Computed values

1. intermetallic Y2PtZn (P4/mmm): HISS density of states within about 0.2 eV of the Fermi energy 0.453 states/eV per atom, mean Fermi velocity ⟨vF⟩ 5.764 10⁵ m/s, G_VRH 43.43 GPa, Young's modulus (Voigt–Reuss–Hill average) 111.8 GPa, elastic stiffness c11 148.8 GPa, elastic stiffness c12 60.14 GPa
2. Fe4Ti3Si (Im-3m), at 15 GPa: rSCAN density of states within about 0.2 eV of the Fermi energy 0.112 states/eV per atom
3. intermetallic ZnNi5 (Cmmm): DFT-PBEsol density of states within about 0.2 eV of the Fermi energy 1.251 states/eV per atom, near-EF spin polarization -58.59 %, largest atomic spin magnetic moment 0.436 μ_B
4. ruthenium gold oxide (RuAu2O5) (I4mm), on the lattice of RuCu2O5: rev-vdW-DF2 density of states within about 0.2 eV of the Fermi energy 0.409 states/eV per atom
5. intermetallic ScNi2 (Fd-3m), at 2.5 GPa: DFT (r2SCAN) density of states within about 0.2 eV of the Fermi energy 0.658 states/eV per atom
6. zirconium copper sulfide (ZrCu3S4) (P-43m), on the lattice of ZrAg3S4: OFR2 density of states within about 0.2 eV of the Fermi energy 1.128 states/eV per atom
7. titanium(IV) selenide (TiSe2) (P63/mmc): rev-vdW-DF2 density of states within about 0.2 eV of the Fermi energy 0.408 states/eV per atom
8. tungsten vanadium selenide (W2VSe6) (Cm): mBEEF density of states within about 0.2 eV of the Fermi energy 0.440 states/eV per atom